Computed values

[HSE06] magnesium manganese telluride Mg₃MnTe₄ (P4̄m2, no. 115): theoretical least direct gap = 3.34 eV
[r²SCANh] potassium barium bismuth oxide KBa₄Bi₃O (I4/mcm, no. 140): theoretical least direct gap = 1.59 eV, theoretical band gap with spin-orbit coupling = 1.27 eV, density = 5.93 g/cm³, energy above competing phases = -40 meV/atom
[r²SCANh] barium niobium tungsten oxide Ba₄Nb₂WO₁₂ (R3m, no. 160): theoretical least direct gap = 4.06 eV, theoretical band gap with spin-orbit coupling = 4.01 eV, density = 6.83 g/cm³, energy above competing phases = -1 meV/atom
[r²SCAN+U] Cu2CoSiO5 (P21): theoretical least direct gap = 1.29 eV